First-principles data

With linear response in r2SCAN, we obtain for AsSeZr in No. 129 (spin-orbit: if heavy) an electron-phonon coupling constant λ of 0.54. With linear response in PBEsol, we obtain for HfN2Sc in No. 166 an electron-phonon coupling constant λ of 0.41. In the lab, Pt (Fm-3m) shows an electron–phonon coupling constant of 0.6 (empirical, from tunnelling, Tc and specific heat). Calculations on face-centered cubic platinum with linear response in PBEsol yield an electron-phonon coupling constant λ of 0.49. Calculations on Sc6O5 in C2/m with linear response in r2SCAN yield an electron-phonon coupling constant λ of 0.74. With linear response in r2SCAN, we obtain for A15 Nb3Rh an electron-phonon coupling constant λ of 0.413. Calculations on B2NdRu3 in No. 191 with linear response in r2SCAN yield an electron-phonon coupling constant λ of 0.63. Calculations on BHf5N4 in No. 87 with linear response in r2SCAN yield an electron-phonon coupling constant λ of 0.51. With linear response in PBEsol, we obtain for InRhSm4 in No. 216 an electron-phonon coupling constant λ of 0.46. Calculations on Nb2S in No. 129 with linear response in r2SCAN yield an electron-phonon coupling constant λ of 0.91. With linear response in r2SCAN, we obtain for N5Zr4 in No. 12 an electron-phonon coupling constant λ of 0.67. Calculations on La3Ni2In7 in Cmmm with linear response in r2SCAN yield an electron-phonon coupling constant λ of 0.62. With linear response in r2SCAN, we obtain for N4ZnZr6 in No. 63 an electron-phonon coupling constant λ of 0.43. When La (α, P63/mmc) is measured, the electron–phonon coupling constant is 0.76. With linear response in PBEsol, we obtain for fcc La in Fm-3m (remark: relaxed again to a volume 9% smaller than its try's) an electron-phonon coupling constant λ of 2.58. Calculations on Ni3RuSi2 in No. 26 with linear response in r2SCAN yield an electron-phonon coupling constant λ of 0.24. Calculations on CoGe2 (cobalt digermanide) in No. 225 with linear response in r2SCAN yield an electron-phonon coupling constant λ of 0.56. Calculations on Ti3AlC4 in Pm-3m with linear response in PBEsol yield an electron-phonon coupling constant λ of 0.39.